Computed values

1. an intermediate of the gas-phase ligand exchange IrF6 + Al(N(CH3)2)3 → Ir(N(CH3)2)F5 + Al(N(CH3)2)2F, quartet, whose only reacting bonds are the old Al-N and the new Al-F: ωB97X-D3(BJ) (remark: spin-contaminated) Ir-F distance (bond that the reaction breaks) 4.70 Å, Ir-F Mayer bond order (bond that the reaction breaks) 0.00, Al-N distance (bond that the reaction breaks) 2.04 Å, Al-N Mayer bond order (bond that the reaction breaks) 0.55, Ir-N distance (bond that the reaction forms) 3.69 Å, Ir-N Mayer bond order (bond that the reaction forms) 0.00
2. amorphous InGaZnO4 (cooled at 3 K/ps), In atom (bonded to 5 O; 3.81 Å from the defect) at interstitial H (charge -1; as H on metal; nearest metals Zn at 1.6 Å, Ga at 1.7 Å, Zn at 3.0 Å, Ga at 3.2 Å and In at 3.3 Å): r2SCAN meta-GGA (remark: not checked against measurements; a learned potential made the glass; usually not the lowest form at this charge; without the cell's charged background, about 0.2 eV higher per unit of positive charge; with the core hole its sign may differ) initial-state In 1s binding-energy shift (relative to its element's mean in the defect-free film) 0.69 eV, initial-state In 1s binding-energy shift (relative to the same atom without the defect) -0.01 eV